{"formula": "amorphous Al3O3N", "case": "reaction Al-O + NH3 → Al-NH2 + H-O of one molecule with one Al-O bond, at one 1.98 Å bond picked as typical, with the attacked Al bonded to 3 O and 2 N, and the leaving O to 3 Al at angles of 88° and 123° to the bond, at the transition state", "xc": "r2SCAN+rVV10", "remark": "a learned potential made the glass; other bonds change too", "Bader charge on the attacked Al atom [e]": 2.46, "partial charge (Bader) on the leaving O [e]": -1.60, "QTAIM charge of the molecule's N atom [e]": -1.68, "q_Bader(transferred H) [e]": 0.58}
{"formula": "non-crystalline Al2SiO5", "case": "reaction Al-O + H2 → Al-H + H-O of one molecule with one Al-O bond, at a 1.87 Å Al–O bond taken as representative, attacked Al coordinated to 5 O, leaving O to 4 Al at angles of 84°, 123° and 138° to the bond, FS", "xc": "r2SCAN+rVV10", "remark": "a learned potential made the glass; other bonds change too", "Bader charge on the attacked Al atom [e]": 2.48, "partial charge (Bader) on the leaving O [e]": -1.49, "QTAIM charge of the molecule's attacking H atom [e]": -0.78, "q_Bader(transferred H) [e]": 0.62}